| Compound | Symmetry | Functional | Remark | net spin moment [μB/atom] |
|---|---|---|---|---|
| Au3 Pd4 Sn1 | I4/mmm, No. 139 | DFT-r2SCAN | - | 0.0 |
| AgZnInTe3 | C2221 | DFT-r2SCAN | - | 0.0 |
| Y2Ag5Al5 | Pmmm | DFT-r2SCAN | - | 0.0 |
| Co1 Ge1 Ta4 | P4/mcc, No. 124 | DFT-r2SCAN | - | 0.0 |
| Ge1 Hg2 P4 Si1 | I-4, No. 82 | DFT-r2SCAN | - | 0.0 |
| O6 Pb2 Sb1 Tm1 | C2/c, No. 15 | r²SCANh | 4f moments left out | 0.0 |
| Ag1 Cu4 Pr1 | F-43m, No. 216 | DFT-r2SCAN | 4f moments left out | 0.0 |
| double perovskite LiSr2ReO6 | I4/m, No. 87 | DFT-HSE06 | - | 0.0 |
| Au1 Rb4 S1 | R-3m, No. 166 | r²SCAN+rVV10 | the magnetic order is undecided | 0.1 |
| Hg4 S3 Te1 | Pmn2_1, No. 31 | DFT-r2SCAN | - | 0.0 |
| C2 N1 Ti3 | Immm, No. 71 | DFT-PBEsol | - | 0.0 |
| La8 O24 Sb1 Sc7 | P-1, No. 2 | DFT-HSE06 | - | 0.0 |
| AgH7C5O2 | P2_1/c, No. 14 | r²SCAN+rVV10 | - | 0.0 |
| Au2 Sr1 | Imma, No. 74 | DFT (LDA) | - | 0.0 |
| Ca4PdCu3 | Pmm2 | DFT-r2SCAN | - | 0.0 |
| C16 Pd1 Si15 | Cm, No. 8 | DFT-r2SCAN | - | 0.0 |
| Hg1 Mg2 Se5 Zn2 | C2, No. 5 | r²SCAN+rVV10 | - | 0.0 |
| As2 Mg1 | I4_122, No. 98 | DFT-r2SCAN | - | 0.0 |
| Sc16InGe7Se32 | P-43m | HSEsol | - | 0.0 |
| Ca3 La1 Mn2 O8 | Amm2, No. 38 | DFT-r2SCAN | the magnetic order is undecided | 0.5 |
| K5 O4 Sc1 | Pmmn, No. 59 | r²SCAN+rVV10 | - | 0.0 |
| N3 Ti1 Y2 | P-3m1, No. 164 | DFT-r2SCAN | - | 0.0 |
| Cl6 H8 N2 Pt1 | Fm-3m, No. 225 | r²SCAN+rVV10 | - | 0.0 |
| Be2 Ga1 Ti2 | Cmmm, No. 65 | DFT-r2SCAN | - | 0.0 |